Compound, Symmetry, Theory, Result
defect chalcopyrite Al₂HgS₄, -, hybrid DFT (HSE06), computed energy gap 3.22 eV
LuIr2Te4I3, P-1, r²SCAN+D4, V/N 34.3 Å³ per atom